Calculated properties

Calculations on CaIn2P2 in R-3m with r²SCAN yield a conduction-band density of states effective mass of 0.58 mₑ, a m*e along the lightest axis of 0.20 mₑ, an electron effective mass in the heaviest direction of 0.35 mₑ, an energy separation to the next conduction band at the CBM of 0.51 eV, a hole density-of-states effective mass of 0.39 mₑ and a minimum eigenvalue of the hole effective-mass tensor of 0.09 mₑ. With r2SCAN+rVV10, we obtain for vacancy-ordered double perovskite Tl2ZrCl6 in Fm-3m a conduction-band density of states effective mass of 4.75 mₑ, a m*e along the lightest axis of 2.18 mₑ, an electron effective mass in the heaviest direction of 2.18 mₑ, an energy separation to the next conduction band at the CBM of 0.00 eV, a hole density-of-states effective mass of 8.75 mₑ and a minimum eigenvalue of the hole effective-mass tensor of 1.60 mₑ. With r2SCAN+rVV10, we obtain for RbHg2AsBr2 in P-4m2, #115 a conduction-band density of states effective mass of 0.14 mₑ, a m*e along the lightest axis of 0.11 mₑ, an electron effective mass in the heaviest direction of 0.25 mₑ, an energy separation to the next conduction band at the CBM of 2.28 eV, a hole density-of-states effective mass of 3.20 mₑ and a minimum eigenvalue of the hole effective-mass tensor of 0.27 mₑ. Calculations on SnO (tin(II) oxide) in C2/c, #15 with r²SCAN yield a conduction-band density of states effective mass of 0.40 mₑ, a m*e along the lightest axis of 0.20 mₑ, an electron effective mass in the heaviest direction of 0.75 mₑ, an energy separation to the next conduction band at the CBM of 0.43 eV, a hole density-of-states effective mass of 0.66 mₑ and a minimum eigenvalue of the hole effective-mass tensor of 0.27 mₑ. With r2SCAN+rVV10, we obtain for Pb2Sn2S3I2 in P-3m1, #164 a conduction-band density of states effective mass of 0.36 mₑ, a m*e along the lightest axis of 0.34 mₑ, an electron effective mass in the heaviest direction of 0.43 mₑ, an energy separation to the next conduction band at the CBM of 0.97 eV, a hole density-of-states effective mass of 0.19 mₑ and a minimum eigenvalue of the hole effective-mass tensor of 0.16 mₑ. Calculations on Li2ZnGeO4 (lithium zinc orthogermanate) in Pmn21, #31 with r²SCAN yield a conduction-band density of states effective mass of 0.40 mₑ, a m*e along the lightest axis of 0.36 mₑ, an electron effective mass in the heaviest direction of 0.45 mₑ, an energy separation to the next conduction band at the CBM of 3.08 eV, a hole density-of-states effective mass of 7.04 mₑ and a minimum eigenvalue of the hole effective-mass tensor of 4.01 mₑ. With r2SCAN+rVV10, we obtain for T2-MgAl2C2 in P-3m1, #164 a conduction-band density of states effective mass of 1.27 mₑ, a m*e along the lightest axis of 0.35 mₑ, an electron effective mass in the heaviest direction of 0.47 mₑ, an energy separation to the next conduction band at the CBM of 2.19 eV, a hole density-of-states effective mass of 3.18 mₑ and a minimum eigenvalue of the hole effective-mass tensor of 0.28 mₑ. Calculations on LiSr2AgSb2 in P-6m2, #187 with r2SCAN+rVV10 yield a conduction-band density of states effective mass of 1.094 mₑ, a m*e along the lightest axis of 0.25 mₑ, an electron effective mass in the heaviest direction of 1.049 mₑ, an energy separation to the next conduction band at the CBM of 0.69 eV, a hole density-of-states effective mass of 0.386 mₑ and a minimum eigenvalue of the hole effective-mass tensor of 0.152 mₑ. With r2SCAN+rVV10, we obtain for KMnSb in P4/nmm a conduction-band density of states effective mass of 3.46 mₑ, a m*e along the lightest axis of 1.26 mₑ, an electron effective mass in the heaviest direction of 1.40 mₑ, an energy separation to the next conduction band at the CBM of 0.44 eV, a hole density-of-states effective mass of 3.58 mₑ and a minimum eigenvalue of the hole effective-mass tensor of 0.51 mₑ. Calculations on KAg3Se2 in C2/m, #12 with r2SCAN+rVV10 yield a conduction-band density of states effective mass of 0.15 mₑ, a m*e along the lightest axis of 0.13 mₑ, an electron effective mass in the heaviest direction of 0.21 mₑ, an energy separation to the next conduction band at the CBM of 1.36 eV, a hole density-of-states effective mass of 2.04 mₑ and a minimum eigenvalue of the hole effective-mass tensor of 0.29 mₑ. Experimentally, CdIn2Se4 (P-42m) has an electron mass of 0.15 m_e (α, 300 K, thermoelectric power). With r2SCAN+rVV10, we obtain for alpha-cadmium indium selenide a conduction-band density of states effective mass of 0.15 mₑ, a m*e along the lightest axis of 0.15 mₑ, an electron effective mass in the heaviest direction of 0.17 mₑ, an energy separation to the next conduction band at the CBM of 1.42 eV, a hole density-of-states effective mass of 3.59 mₑ and a minimum eigenvalue of the hole effective-mass tensor of 0.83 mₑ. With r2SCAN+rVV10, we obtain for LiMnSb in P4/nmm, #129 a conduction-band density of states effective mass of 3.46 mₑ, a m*e along the lightest axis of 1.27 mₑ, an electron effective mass in the heaviest direction of 2.17 mₑ, an energy separation to the next conduction band at the CBM of 0.00 eV, a hole density-of-states effective mass of 2.86 mₑ and a minimum eigenvalue of the hole effective-mass tensor of 0.73 mₑ. Calculations on NiMnIn2O6 in R3, #146 with r2SCAN+U yield a conduction-band density of states effective mass of 2.92 mₑ, a minimum CB to CB+1 separation ΔE_min around the CBM of 0.58 eV, a m*e along the lightest axis of 1.13 mₑ, an electron effective mass in the heaviest direction of 1.60 mₑ, an energy separation to the next conduction band at the CBM of 0.86 eV and a hole density-of-states effective mass of 3.91 mₑ. With r2SCAN+rVV10, we obtain for rhombohedral zinc thioindate in R3m, #160 a conduction-band density of states effective mass of 0.17 mₑ, a m*e along the lightest axis of 0.17 mₑ, an electron effective mass in the heaviest direction of 0.20 mₑ, an energy separation to the next conduction band at the CBM of 1.54 eV, a hole density-of-states effective mass of 2.39 mₑ and a minimum eigenvalue of the hole effective-mass tensor of 0.54 mₑ. With r2SCAN+rVV10, we obtain for pyrite-type magnesium ditelluride a conduction-band density of states effective mass of 0.53 mₑ, a m*e along the lightest axis of 0.58 mₑ, an electron effective mass in the heaviest direction of 0.58 mₑ, an energy separation to the next conduction band at the CBM of 1.39 eV, a hole density-of-states effective mass of 3.13 mₑ and a minimum eigenvalue of the hole effective-mass tensor of 0.57 mₑ. With r2SCAN+rVV10, we obtain for CsTlI3 in R-3, #148 a conduction-band density of states effective mass of 0.59 mₑ, a m*e along the lightest axis of 0.23 mₑ, an electron effective mass in the heaviest direction of 0.36 mₑ, an energy separation to the next conduction band at the CBM of 4.26 eV, a hole density-of-states effective mass of 3.36 mₑ and a minimum eigenvalue of the hole effective-mass tensor of 0.57 mₑ.